DFT results

We ran PBEsol on Cu3 In8 Ir1 in #221 and found that its longitudinal sound velocity vl (polycrystalline) is 3.810 km s⁻¹, its polycrystalline shear wave velocity is 2.003 km s⁻¹ and its Debye temperature from elastic constants is 243.1 K. When Mg1 Pt2 in #227 (using the MgNi2 cell parameters) is calculated with MACE-MPA-0 (machine-learned potential), the longitudinal sound velocity vl (polycrystalline) is 6.765 km s⁻¹, the polycrystalline shear wave velocity is 3.044 km s⁻¹ and the Debye temperature from elastic constants is 433.0 K. When Al1 Fe2 Ga1 Ir4 in #123 is calculated with PBEsol, the longitudinal sound velocity vl (polycrystalline) is 5.017 km s⁻¹, the polycrystalline shear wave velocity is 2.509 km s⁻¹ and the Debye temperature from elastic constants is 353.1 K. We ran PET-MAD-S 1.6 (machine-learned potential) on Au1 Cu1 Sb1 in #198 and found that its longitudinal sound velocity vl (polycrystalline) is 3.373 km s⁻¹, its polycrystalline shear wave velocity is 1.288 km s⁻¹ and its Debye temperature from elastic constants is 161.9 K. We ran PBEsol on Fe1 N1 Ti2 in #166 and found that its longitudinal sound velocity vl (polycrystalline) is 6.956 km s⁻¹, its polycrystalline shear wave velocity is 3.575 km s⁻¹ and its Debye temperature from elastic constants is 530.7 K. When FeRu3 in I4/mmm is calculated with PBEsol (remark: not the ground state), the longitudinal sound velocity vl (polycrystalline) is 6.560 km s⁻¹, the polycrystalline shear wave velocity is 3.837 km s⁻¹ and the Debye temperature from elastic constants is 543.3 K. We ran PBEsol on CoAg5 in Cmmm (remark: not the ground state) and found that its longitudinal sound velocity vl (polycrystalline) is 4.099 km s⁻¹, its polycrystalline shear wave velocity is 1.905 km s⁻¹ and its Debye temperature from elastic constants is 254.8 K. When Mn1 S1 Te1 in #216 is calculated with PET-OMat-S (machine-learned potential), the longitudinal sound velocity vl (polycrystalline) is 3.932 km s⁻¹, the polycrystalline shear wave velocity is 2.255 km s⁻¹ and the Debye temperature from elastic constants is 277.7 K. When Al4 As3 Sb1 in #121 is calculated with MACE-MPA-0+D3(BJ) (machine-learned potential), the longitudinal sound velocity vl (polycrystalline) is 5.591 km s⁻¹, the polycrystalline shear wave velocity is 2.862 km s⁻¹ and the Debye temperature from elastic constants is 331.1 K. When cubic Laves phase PuNi2 is calculated with optPBE-vdW (remark: doubtful: the cell is unstable against strain in DFT), the longitudinal sound velocity vl (polycrystalline) is 3.779 km s⁻¹, the polycrystalline shear wave velocity is 1.906 km s⁻¹ and the Debye temperature from elastic constants is 256.7 K. When Ir7In in Fm-3m is calculated with BLYP, the longitudinal sound velocity vl (polycrystalline) is 4.727 km s⁻¹, the polycrystalline shear wave velocity is 2.581 km s⁻¹ and the Debye temperature from elastic constants is 341.0 K. We ran PBEsol on Fe2 Hf3 Ni1 in #139 (ordered, space group I4/mmm, 67% unlike pairs) and found that its longitudinal sound velocity vl (polycrystalline) is 4.541 km s⁻¹, its polycrystalline shear wave velocity is 2.248 km s⁻¹ and its Debye temperature from elastic constants is 304.1 K. When Au5 Fe1 Mn1 Pt1 in #25 is calculated with r2SCAN, the longitudinal sound velocity vl (polycrystalline) is 3.411 km s⁻¹, the polycrystalline shear wave velocity is 1.303 km s⁻¹ and the Debye temperature from elastic constants is 173.1 K. We ran MACE-MPA-0 (machine-learned potential) on N1 Pd1 V3 in #221 and found that its longitudinal sound velocity vl (polycrystalline) is 6.574 km s⁻¹, its polycrystalline shear wave velocity is 3.317 km s⁻¹ and its Debye temperature from elastic constants is 481.2 K. We ran PET-OMat-S (machine-learned potential) on Mn3 Pt1 in #223 (remark: not the ground state) and found that its longitudinal sound velocity vl (polycrystalline) is 6.012 km s⁻¹, its polycrystalline shear wave velocity is 2.033 km s⁻¹ and its Debye temperature from elastic constants is 288.4 K. We ran r2SCAN on CaYSe2 in P4/mmm and found that its longitudinal sound velocity vl (polycrystalline) is 5.108 km s⁻¹, its polycrystalline shear wave velocity is 2.990 km s⁻¹ and its Debye temperature from elastic constants is 339.0 K.